DFT results

We ran PET-OMat-S (machine-learned potential) on Fe5Pt4Mn in P4/mmm and found that its Hill shear modulus is 91.27 GPa, its Young's modulus (Voigt–Reuss–Hill average) is 173.6 GPa, its stiffness matrix element C11 is 206.0 GPa, its stiffness matrix element C12 is -88.18 GPa, its stiffness matrix element C13 is 18.36 GPa and its stiffness matrix element C33 is 181.7 GPa.